Simulation summary

Formula, Symmetry, System, Theory, Result
alpha-quartz GeO2, P3_121, Cu-on-Ge substitution (Cu_Ge), HSE, minimum Cu–O interatomic distance in charge state +2 1.76 Å; off-centre displacement of the Cu atom at charge +2 0.87 Å; minimum Cu–O interatomic distance in charge state -1 1.82 Å; off-centre displacement of the Cu atom at charge -1 0.16 Å; minimum Cu–O interatomic distance in charge state -2 1.91 Å; off-centre displacement of the Cu atom at charge -2 0.10 Å
ordered Hf0.5Zr0.5O2, Cmmm, Cu-on-Zr substitution (Cu_Zr), DD-RSH-CAM, minimum Cu–O interatomic distance in charge state +3 1.89 Å; off-centre displacement of the Cu atom at charge +3 0.42 Å; minimum Cu–O interatomic distance in charge state +1 1.93 Å; off-centre displacement of the Cu atom at charge +1 0.16 Å; minimum Cu–O interatomic distance in charge state 0 1.94 Å; off-centre displacement of the Cu atom at charge 0 0.12 Å